Simulation summary

Within HSE06, trigonal Cd$_2$Pd (P-3m1) is found to have a volume of 19.1 Å3/atom.
VTi2Se6 (R-3) was studied in PBEsol, where its net magnetization equals 0.13 μB/atom.
MgZr3P (Pm-3m) was studied in MACE-MPA-0 (machine-learned potential), where its v$_L$ (polycrystal) equals 5.372 km s⁻¹, its aggregate shear-wave velocity V$_S$ equals 2.761 km s⁻¹ and its Debye temperature from elastic wave velocities equals 321.2 K.
Within r²SCAN, hexagonal CoVSi (P-62m) is found to have a net magnetization of 0.42 μB/atom.
monoclinic ordered Zr$_{0.5}$Ti$_{0.5}$N (C2/m) was studied in r²SCAN, where its mean density of states in a window of roughly ±0.4 eV centred on E$_F$ equals 0.429 states/eV per atom and its maximum zone-centre vibrational frequency of the computational cell equals 613.8 1/cm.
orthorhombic Ag$_2$SrBaGe$_6$ (Amm2) was studied in WC, where its mean density of states in a window of roughly ±0.4 eV centred on E$_F$ equals 0.289 states/eV per atom.
Within HSE06, rhombohedral AlIn$_3$Mg$_2$O$_8$ (R-3m) (using the Cd$_2$In$_3$AlO$_8$ cell parameters) is found to have a calculated minimum vertical band gap of 3.285 eV.
tetragonal Zn$_3$Mg$_2$Ca (P4/mmm) was studied in PBEsol, where its B$_0$ equals 48 GPa.
La2VAsO8 (I-4m2) was studied in PBEsol+U (remark: doubtful), where its orientationally averaged effective hole mass (harmonic average) equals 3.663 m₀.
Within PBEsol+DMFT, hexagonal In$_3$Co$_2$Zr$_3$ (P-62m) is found to have a largest screened d-shell local moment in the paramagnetic phase of 0.201 μB, a maximum short-time (τ = 0) d-shell moment of 1.468 μB and a quasiparticle mass renormalization of 1.204.
Within r²SCAN, stannite Cu2ZnGeSe4 (I-42m) (+2% biaxial strain in the (001) plane) is found to have a strain perpendicular to the (001) plane of -2.411 %.
MgBePb2As4 (I-4) was studied in BEEF-vdW (remark: without LO-TO splitting), where its ω$_{max}$(Γ) equals 468 1/cm.
monoclinic NbLuO$_4$ (P2$_1$/c) was studied in r²SCAN (remark: without LO-TO splitting), where its ω$_{max}$(Γ) equals 820 1/cm.
monoclinic Au$_6$Cs$_2$Se$_3$S (Cm) was studied in r²SCAN (remark: without LO-TO splitting), where its ω$_{max}$(Γ) equals 326 1/cm.
fluorite-type BaCl$_2$ was studied in PBEsol, where its orientation-averaged phonon thermal conductivity at 300 K equals 3.126 W/mK and its mean κ$_{lat}$ of the monoisotopic crystal at T = 300 K equals 3.157 W/mK.
Within LDA, cubic GaZr$_3$ (Pm-3n) (using the Ti$_3$Ga cell parameters) is found to have a mean density of states in a window of roughly ±0.2 eV centred on E$_F$ of 0.929 states/eV per atom.
monoclinic Cr$_2$VTi$_3$N$_6$ (C2/m) was studied in HSE12, where its volume equals 9.2 Å3/atom.
Within GW (G0W0@r²SCAN), GaBP2 (P-4m2) is found to have a calculated minimum vertical band gap of 1.616 eV.
tetragonal Ta$_2$PbO$_6$ (P4/mmm) was studied in HLE16, where its average ε$_∞$ equals 5.872, its polarization-averaged long-wavelength refractive index equals 2.423 and its signed birefringence (n$_ε$ − n$_ω$) equals -0.034.
hexagonal Ti$_4$C$_2$SiSn (P-6m2) was studied in PET-OMAD-S (machine-learned potential), where its Voigt–Reuss–Hill shear modulus equals 99.35 GPa, its modulus of elasticity (Hill average) equals 243.6 GPa, its elastic tensor component C$_{11}$ equals 266.7 GPa, its elastic tensor component C$_{12}$ equals 88.18 GPa, its elastic tensor component C$_{13}$ equals 87.28 GPa and its elastic tensor component C$_{33}$ equals 273.1 GPa.
rhombohedral YAuTe$_2$ (R3m) was studied in r²SCAN+D3(BJ), where its heat of formation equals -0.83 eV atom⁻¹.
β-TiAl$_2$O$_5$ was studied in r²SCAN+D3(BJ), where its ε$_s$ equals 13.8.
W2IrCuAl2 (F222) was studied in SCAN+rVV10, where its calculated bandgap energy equals 0.00 eV.
Within PBEsol, orthorhombic ordered In$_{0.8}$Al$_{0.2}$As (Imm2) is found to have a Debye temperature from elastic wave velocities of 257.9 K.